Simulation summary

HSE06 with independent particles, at long wavelengths predicts that Ag2CdGeO4 (Pmn21, No. 31) (wavelength: 1000) has a long-wavelength refractive index (HSE06-IPA) of 1.98 and a Δn(ω→0) (IPA on HSE06 bands) of 0.033. HSE06 with independent particles, at long wavelengths gives Cs3MnF7 (P4/mbm) (wavelength: 193) a long-wavelength refractive index (HSE06-IPA) of 1.57 and a Δn(ω→0) (IPA on HSE06 bands) of 0.005. HSE06 with independent particles, at long wavelengths predicts that YCuTe2 (P3m1) (wavelength: 248) has a long-wavelength refractive index (HSE06-IPA) of 3.03 and a Δn(ω→0) (IPA on HSE06 bands) of 0.011. HSE06 with independent particles, at long wavelengths predicts that bismuth trioxide (Pccn, No. 56) (wavelength: 589) has a long-wavelength refractive index (HSE06-IPA) of 2.11 and a Δn(ω→0) (IPA on HSE06 bands) of 0.104. When Bi2O3 (P21/c) is measured, the refractive index is 2.45 (at 589 nm).